| Crystal | Symmetry | Case | Theory | Remark | Result |
|---|---|---|---|---|---|
| Ni₃Cu₃Sn₂ intermetallic | R-3m, #166 | pressure: 2.5 GPa | DFT-r2SCAN | - | average DOS within approximately ±0.2 eV of the Fermi level 0.407 states/eV per atom |
| TiReS2Se2 | P-6m2 | - | LAK | - | average DOS within approximately ±0.2 eV of the Fermi level 0.440 states/eV per atom; spin polarization P close to the Fermi level 96.58 %; maximum site-projected spin moment 0.888 μB |
| Ta₂Nb₄C₃ (tantalum niobium carbide) | P-3m1, #164 | under uniaxial strain of +1.5% in the [1-100] direction | DFT-PBEsol | doubtful | average DOS within approximately ±0.2 eV of the Fermi level 0.360 states/eV per atom |
| β-V2N | P-31m | +1% uniaxial strain along [11-20] | optB88-vdW | - | average DOS within approximately ±0.2 eV of the Fermi level 0.564 states/eV per atom |